Calculated properties

Ga2CaAs2O7 (space group R32, rhombohedral), S_O (2-fold site), on 1 of 21 sublattice sites
functional: r2SCAN meta-GGA
substitution energy E_sub: 2.58 eV

Cu5Al4 (space group I4/mmm), Pd substituting for Cu (next to 4 Al and 8 Cu), 1 in 15
functional: AM05
remark: doubtful: it includes the strain energy of another functional's geometry
substitution energy E_sub: -1.28 eV

GaIn3Sb4 (space group C2, monoclinic), Te_Sb (site 1 of 2), on 1 of 12 sublattice sites
functional: r2SCAN+SOC
remark: doubtful: it includes the strain energy of another functional's geometry
substitution energy E_sub: -0.38 eV

V2Ti (space group Fd-3m, cubic), W_Ti, on 1 of 8 sublattice sites
functional: WC
remark: doubtful: it includes the strain energy of another functional's geometry
substitution energy E_sub: -0.64 eV

Sn4PtS10 (space group P-3m1), Sb substituting for S (site 3 of 5), 1 in 30
functional: r2SCAN+rVV10
substitution energy E_sub: 2.46 eV

MnP-type palladium monosilicide, Ge_Pd, on 1 of 16 sublattice sites
functional: r2SCAN+SOC
remark: doubtful: it includes the strain energy of another functional's geometry
substitution energy E_sub: 3.28 eV

Nb3S4 (space group P6_3/m, hexagonal), Ir_Nb, on 1 of 12 sublattice sites
functional: HSE06 hybrid DFT
remark: doubtful: it includes the strain energy of another functional's geometry
substitution energy E_sub: 3.29 eV

Co4CaP2 (space group P4_2/mnm, tetragonal), Y_Ca, on 1 of 4 sublattice sites
functional: HSE06 hybrid DFT
substitution energy E_sub: -1.16 eV

Sn2Ge7Si7 (space group Pm, monoclinic), Pb_Sn (next to 3 Ge and 1 Si), on 1 of 4 sublattice sites
functional: r2SCAN meta-GGA
substitution energy E_sub: 0.64 eV

scheelite-type barium tungstate, Hf_W, on 1 of 8 sublattice sites
functional: HSE06 hybrid DFT
substitution energy E_sub: 3.52 eV

L12 Ni3Pt (space group Pm-3m, cubic), As_Pt, on 1 of 8 sublattice sites
functional: OFR2
remark: doubtful: it includes the strain energy of another functional's geometry
substitution energy E_sub: -0.16 eV

Rb2NbBr2I4 (space group C2/m), Se substituting for I (3-fold site), 1 in 16
functional: HSE06 hybrid DFT
remark: doubtful: it includes the strain energy of another functional's geometry
substitution energy E_sub: -0.16 eV